DFT results

formula & space group & system & theory & remark & result \\
\hline
bare wurtzite ZnO(10-10) & - & etch step HCl(g) → Cl (on 1 Zn) + H (on 1 O) (HCl splitting its H-Cl bond, starting over Zn and O), 1.34 nm² cell & RPBE//r²SCAN+rVV10 & not checked against measurements & product energy minus the sum of the isolated reactant energies -1.57 eV; energy of the same dissociation (from the separated reactants to its lowest product found, which may be bonded otherwise than in the equation) -1.62 eV \\
tetragonal P4mm PbTiO3(001) ferroelectric capacitor with V(001) electrodes under short-circuit boundary conditions & - & 16 cation planes thick, ending in TiO2 below and PbO above, bcc V strained to fit the film, abrupt single-domain model, polarized away from the top interface, planes counted from the interface that the polarization points away from & r²SCAN+rVV10 & not checked against measurements; the electrode is strained by up to 7.9% & out-of-plane polar cation–anion displacement in cation layer 7 0.45 Å; out-of-plane polar cation–anion displacement in cation layer 8 0.32 Å; out-of-plane polar cation–anion displacement in cation layer 9 0.43 Å; out-of-plane polar cation–anion displacement in cation layer 10 0.31 Å; out-of-plane polar cation–anion displacement in cation layer 11 0.41 Å; out-of-plane polar cation–anion displacement in cation layer 12 0.29 Å \\
Si(111), each top Si atom capped by one H, after adsorption of 3.5 HCl nm⁻² & - & surface area of 1.15 nm² per cell & r²SCAN+rVV10 & a rebuilt layer, which a real surface needn't reach; from a provisional projection & back-bond strength as mean ICOHP before modification, Si–Si bonds that stay intact at surface Si bonding to 1 added H -5.54 eV; bond-averaged ICOHP for intact back bonds from surface Si with 1 added H to neighboring Si, after modification -5.60 eV \\
P42/nmc-phase ZrO2 whose cation sites are 12.5% Al and whose O sites are 3.12% vacant, the vacancies compensating the dopant & - & stress-free, Zr28Al4O62 SQS supercell, one configuration & HSE06 on r²SCAN+rVV10 geometries & not checked against measurements; the tetragonal cell is distorted, and is tetragonal only on average & calculated band gap E_g (counting any defect levels) 5.39 eV \\
O vacancy in the vicinity of the a-In3GaZn2O8/a-HfO2 interface & - & 0.5 Å into the amorphous In3GaZn2O8 from interface 1, total charge +1, reaction: H in the O vacancy → the vacancy + H on a nearby anion & r²SCAN & one path at one site in one model; not checked against measurements & forward activation energy 1.40 eV \\
low-density non-crystalline InGaZnO4 (mass density 5.53 g/cm³) & - & Ga atom (bonded to 4 O at 1.83 to 1.93 Å), quenched structure 5, no defects & r²SCAN with semicore states & such values missed their lab check; a learned potential made the glass & nuclear quadrupole coupling constant C_Q of ⁷¹Ga 16.5 MHz \\
the gas-phase dissociative ionization e⁻ + SiCl2(NH3) → SiCl2 + NH3⁺ + 2 e⁻ & - & - & ωB97M-V//ωB97X-D3(BJ) & not checked against measurements & thermochemical threshold at 0 K 10.97 eV \\
4H-CSi & - & ruthenium-on-silicon substitution (RuSi), ground-state structure at each charge state q & HSE & not checked against measurements & ΔE_f (q = +1, E_F = E_VBM) at a hydrostatic volume change ΔV/V_0 = -1.5% 96 meV; ΔE_f (q = +1, E_F = E_VBM) at a hydrostatic volume change ΔV/V_0 = +1.5% -92 meV; strain-induced shift in formation energy under -2% in-plane biaxial strain on (001), q = +1, E_F = E_VBM 306 meV; strain-induced shift in formation energy under +2% in-plane biaxial strain on (001), q = +1, E_F = E_VBM -136 meV; E_form(ε = -1%) − E_form(ε = 0), uniaxial σ ∥ [100], q = +1, E_F = E_V, lowest-energy orientation 101 meV; E_form(ε = +1%) − E_form(ε = 0), uniaxial σ ∥ [100], q = +1, E_F = E_V, lowest-energy orientation -15 meV \\
Cu(111) (clean surface) & - & reaction HfCpCl3 → Hf(C5H5)Cl2* + Cl* (HfCpCl3 = trichloro(cyclopentadienyl)hafnium) at a full inhibitor layer of aniline (bound by aniline → C6H6N* + ½ H2; 5.4 per nm²), less one molecule per cell,, A = 1.48 nm² per cell & r²SCAN+rVV10 & - & Bader net atomic charge of the reacting Cu at the saddle point 0.02 e; Bader net atomic charge of the reacting Hf at the saddle point 2.30 e; Bader net atomic charge of the reacting Cl at the saddle point -0.71 e \\
wurtzite GaN with Hf replacing Ga at the 180° domain wall on (10-10) & - & zigzag inversion domain boundary (IDB*), charge state q = +1, one defect per 99 Å² of wall, planar wall motion & r²SCAN+rVV10 & not checked against measurements; uncorrected for its images' field, which can attract the wall & E_a for the wall step through the defect, easier direction 3.021 eV; harder-direction activation barrier for a domain-wall step across the defect 3.053 eV; overall barrier to wall passage through the defect, lower-barrier direction 3.521 eV; overall DW propagation barrier across the defect site (harder direction) 3.563 eV \\
the transition state of the gas-phase oxidative addition MoCp2 + SiH2Cl2 → MoH(SiHCl2)Cp2 & - & triplet path & ωB97X-D3(BJ) & - & r(Si–H) for the bond being broken 1.64 Å; Mayer bond order of the scissile silicon–hydrogen bond 0.55; bond-forming Mo···Si distance 2.52 Å; Mo–Si Mayer bond order (forming bond) 0.69; bond-forming Mo···H distance 1.98 Å; Mo–H Mayer bond order (forming bond) 0.36 \\
zincblende CdS & F-43m & silver-on-cadmium substitution (AgCd), using elemental reference phases for the atomic chemical potentials & HSE & a lower state may be missing; not checked against measurements & formation energy with the Fermi level at midgap 2.03 eV; stable charge state q at midgap E_F -1 e; E_form at the VBM (q = 0) 2.53 eV; E_form at the VBM (q = -1) 3.08 eV \\
elementary step cyclo[CCH(O)CH2CH2CCHCH2CH2]* → cyclo[CCH(O)CH2CH2CCHCH2CH]* + H* on the Ru(0001) surface & - & - & harmonic transition-state theory on optB88-vdW//rev-vdW-DF2 & the same calculation in rev-vdW-DF2 missed its lab check on barriers & 200 °C forward rate constant, log10(k/s⁻¹) 10.2; 300 °C forward rate constant, log10(k/s⁻¹) 10.8; 400 °C forward rate constant, log10(k/s⁻¹) 11.2; base-10 logarithm of the per-site reverse rate constant in s⁻¹ at 300 °C and unit coverages 7.4 \\
amorphous C96H54 (a-C:H, [H] = 36 at.%) & - & one HF molecule & transition-state theory on rev-vdW-DF2 on r²SCAN+rVV10 geometries & not checked against measurements; the glass is a bond-switching model; may hold only below about 10^2 Pa; uncertain by an order of magnitude or more; a real film may be far more permeable & log10 permeability in mol/(m s Pa) at 25 °C (dilute-gas limit, median of 5 cells) -28.3 \\
aqueous reaction CH3COOH + Si(OH)3(OSiF(OH)2) → SiF(OH)2(OC(O)(CH3)) + Si(OH)4 & - & solutes in molecular (undissociated) form, 1 M in pure water, implicit solvation only & ωB97M-V/C-PCM//B3LYP-D4 & checked against only a few measurements & free energy of reaction ΔG_r (T = 25 °C) 30.8 kJ mol⁻¹ \\
gas-phase dissociation LaCl2(NEtMe)⁻ → LaCl2⁻ + NEtMe & - & - & ωB97M-V//ωB97X-D3(BJ) & not checked against measurements & energy of dissociation at 0 K 3.40 eV \\
Al(111)/w-AlN(0001)/Al(111) capacitor in short circuit & - & 8 cation planes thick, fcc Al strained to fit the film, abrupt single-domain model, at the interface that the polarization points toward & r²SCAN+rVV10 & not checked against measurements; an electrode reconstructed & areal density of Al(film)–Al(electrode) contacts 12.0 per nm²; shortest Al(film)–Al(electrode) distance 2.68 Å; mean interatomic distance for film–electrode Al···Al contacts 2.77 Å \\
CrB-type BNi & - & r2SCAN-optimized geometry with lattice parameters a < c < b & GGA-PBEsol & - & ballistic conductance per unit area across the (111) plane 0.667 ×10¹⁵ S/m² \\
N2H4(ads) → NH2NH(ads) + H(ads) on the Mo(321) surface & - & - & rev-vdW-DF2 & - & transition-state N–H bond length for the bond being broken 1.36 Å; imaginary frequency of the transition state (magnitude, rigid slab) 1274 1/cm; q_Bader(ads) at the TS -0.39 e; ΔE_ZPE‡ for the forward reaction -0.20 eV \\
thermal ALD of Al3Ti on Al-terminated Al3Ti(110) from Ti(CH3)2Cp2, then Al(CH3)2Cl, then H2 & - & doses: 10 Pa for 2 s then 100 Pa for 10 s then 100 Pa for 10 s, with 5 s purges & a mean-field microkinetic model on RPBE//rev-vdW-DF2 (worse than guessing on published processes) & this model missed its lab check; the model has no sink for the precursor's carbon, so any that stays limits growth; saturation is unsure, as dense layers rebuild the surface; the cycles deposit an excess of the co-reactant's metal, with solid C favoured; the co-reactant alone keeps depositing its own metal & net growth per cycle (GPC) of Al at 400 °C 69 atoms/nm²; net growth per cycle (GPC) of Ti at 400 °C 0.00 atoms/nm² \\
trigonal AlLaSi2 & P-3m1 & cell and coordinates from the r²SCAN meta-GGA & HSE06 + Boltzmann transport with a constant mean free path & the same calculation in r2SCAN missed its lab check; so anisotropic that a polycrystal's value can lie far from the mean & ordinary Hall coefficient R_0 at 295 K in a weak field parallel to a (negative for electron-like carriers) -11.2 ×10⁻¹⁰ m³/C; normal Hall coefficient at 295 K in a weak magnetic field parallel to c (negative for n-type conduction) -13.3 ×10⁻¹⁰ m³/C; ordinary R_H at 295 K (low-field limit, directional average, negative if electron-like) -11.9 ×10⁻¹⁰ m³/C \\
Si3H8(a) + Cl(a) → SiH3SiH2SiH2(a) + HCl(a) on tetragonal WSi2(112) (Si-terminated) & - & - & r²SCAN+rVV10//rev-vdW-DF2 & the same calculation in rev-vdW-DF2 missed its lab check & ΔE‡ from the separately adsorbed reactants 1.47 eV \\
hydroxylated alpha-phase Al2O3 (0001) with 15.3 × 10¹⁴ bridging OH groups per cm² & - & O atom (in C3H8AlO2; bonded to C and Al; accepting an H bond from O) of the adsorbed product of the step O-AlMe(OiPr)* + H2O → O-Al(OH)(OiPr)* + CH4 (earlier: AlMe2(OiPr) monomer binds at O-H and loses Me as CH4), areal coverage of 0.73 per square nanometer & r²SCAN ΔSCF on r²SCAN+rVV10 geometries & not checked against measurements; the product may have lower forms & BE(O 1s) − BE(O 1s of O bonded to C and Al in AlMe2(OiPr) gas) -1.90 eV; initial-state part of the O 1s shift (relative to O bonded to C and Al in gaseous AlMe2(OiPr)) -1.13 eV; final-state (screening) part of the O 1s shift (relative to O bonded to C and Al in gaseous AlMe2(OiPr)) -0.77 eV \\
CH2CHCH adsorbed on Ni-terminated δ-Ni2Si(100) (axes b < a < c) & - & - & rev-vdW-DF2 & this method missed its lab check & E_f (vs. CH4(g), H2(g)) 2.85 eV \\